| compound | symmetry | system | theory | remark | substitution energy [eV] |
|---|---|---|---|---|---|
| TiPt2S2Se4 | P-3m1 | substitutional iodine impurity at the selenium site (site 1 of 2), substituted fraction x = 1/16 | r2SCAN+SOC | doubtful: it includes the strain energy of another functional's geometry | 0.88 |
| BaIr2In9 | P6/mmm | Fe substituting for Ir, 1 in 4 | BLYP | doubtful: it includes the strain energy of another functional's geometry | 1.26 |
| Ti3AlC | R-3m | substitutional sulfur impurity at the carbon site, substituted fraction x = 1/7 | SG4 | doubtful: it includes the strain energy of another functional's geometry | 0.60 |
| CdZn3Se2Te2 | Pmm2 | substitutional chlorine impurity at the selenium site (next to 4 Zn), substituted fraction x = 1/8 | HSE06 | - | 1.40 |
| Ta2GaC MAX phase | P63/mmc | Li substituting for Ta, 1 in 16 | HSE06 | - | 1.28 |
| PdPt3S4 | P42/m | As substituting for S, 1 in 16 | LDA | doubtful: it includes the strain energy of another functional's geometry | 1.49 |
| tetragonal SrTiO3 | I4/mcm | Pd substituting for Ti, 1 in 8 | HSE06 | doubtful: it includes the strain energy of another functional's geometry | 9.27 |
| Fe2Si | P-3m1 | substitutional cadmium impurity at the silicon site, substituted fraction x = 1/12 | MACE-MPA-0 (machine-learned potential) | - | 3.27 |
| hexagonal YGaO3 | P6_3cm | substitutional phosphorus impurity at the oxygen site (site 3 of 4), substituted fraction x = 1/18 | HSE06 | - | 7.36 |
| EuAg5 | P6/mmm | K substituting for Eu, 1 in 6 | PBEsol | - | 1.28 |
| rock-salt ZnO | Fm-3m | P substituting for O, 1 in 27 | r2SCAN+D4 | - | 6.17 |
| Na2ZrSe3 | C2/m | substitutional calcium impurity at the sodium site (site 1 of 3), substituted fraction x = 1/12 | PET-OMat-S (machine-learned potential) | - | -1.36 |
| ZrSi2 | C2/c | substitutional lead impurity at the silicon site (next to 4 Si and 4 Zr), substituted fraction x = 1/20 | PBEsol | - | 1.64 |
| AgZn2GaO4 | I-42m | Ca substituting for Ag, 1 in 4 | PBEsol | - | -4.93 |
| ZrAuGa2 | P4/mmm | substitutional aluminum impurity at the gallium site, substituted fraction x = 1/16 | r2SCAN+SOC | doubtful: it includes the strain energy of another functional's geometry | -0.14 |
| BaZrO3 | I4/mcm | substitutional strontium impurity at the barium site, substituted fraction x = 1/8 | PBEsol | - | 0.20 |